Simulation summary

formula & symmetry & system & method & remark & ΔE$_{sub}$ [eV] \\
\hline
B1 ZnO & - & calcium incorporated on the zinc sublattice (Ca$_\text{Zn}$), 1 in 27 & r2SCAN+rVV10 & - & -3.0 \\
TiS & P-6m2 & tungsten incorporated on the titanium sublattice (W$_\text{Ti}$), 1 in 18 & HSE06 hybrid DFT & doubtful: it includes the strain energy of another functional's geometry & 3.2 \\
RhGeTe & Pbca & bismuth incorporated on the tellurium sublattice (Bi$_\text{Te}$), 1 in 8 & PET-OMAD-S (machine-learned potential) & - & 0.8 \\
Ga4As3Sb & Cm & Se substituting for Sb (site 2 of 2), 1 in 6 & DFT (PBEsol) & - & -0.4 \\